First-principles data

When the manganese palladium cadmium antimonide Mn<sub>2</sub>PdCdSb<sub>2</sub> in R3m, rhombohedral is calculated with GGA-PBEsol (remark: not the ground state), the V/N is 21.4 A^3/atom.